First-principles data

When tetragonal Sb2ZnZr5 (No. 140) is calculated with r2SCAN+rVV10, the E_f is -0.7 eV per atom. When hexagonal N3Ti4Zn (No. 194) is calculated with r²SCAN, the E_f is -1.5 eV per atom.